Calculated properties

formula & space group & system & theory & result & measured \\
\hline
Co₂FeSi & Fm3̄m & - & RPBE & net magnetic moment μ 1.37 Bohr magnetons per atom & saturation moment per atom = 1.5 μB (L2_1, 5 K, bulk, prepared at 1000 C) \\
Cd₂HgSeTe₂ & P3m1 & in the unit cell of HgZn₂SeTe₂ & DFT (PBEsol) & average nearest-neighbor distance ⟨d_NN⟩ 2.611 Å; mean Cd-site bond distance (CN = 4) 2.617 Å & - \\
AsK₃ & Fm3̄m & +1% equibiaxial strain in (110) & DFT (PBEsol) & strain energy E_s 0.647 meV/atom; avg. in-plane stress (+ = tension) 0.337 GPa & - \\
Nb2S3Se & P3m1 & - & PBE+D3(BJ) & volume 19.3 Å^3/atom & - \\